First-principles data

Q: What does rev-vdW-DF2 give for the band of the Si-O stretch of OH bonded to Si (mixed with the bend of OH bonded to Si; motion of the slab's own bonds; 5 modes per cell) at the reacting site after the step Ta-O-H* + HfCl4 → Ta-O-HfCl3* + HCl (earlier: TaCl5 binds at O-H and loses Cl as HCl, then H2O replaces the grafted group's Cl with OH, releasing HCl (four times)) on low-cristobalite SiO$_{2}$(101) (single-silanol coverage: 4.9 nm⁻²) (cell covering 1.6 square nanometres) (remark: the product may have lower forms)?
A: The average interatomic distance in the bonds that stretch is 1.634 angstrom.

Task: estimate the DFT-PBEsol result for the band of the Si-O stretch of O bonded to two Al and Si (one mode per cell) at the reacting site after the step O-H* + O-SiMe2(NMe2)* → (O)2SiMe2* + HNMe2 (earlier: SiMe2(NMe2)2 binds at O-H and loses NMe2 as HNMe2) on hydroxyl-covered (0001) face of alpha-Al$_{2}$O$_{3}$ with 15.3 bridged OH groups/nm² (cell covering 1.4 square nanometres) (remark: the product may have lower forms).
Answer: average interatomic distance in the bonds that stretch 1.660 angstrom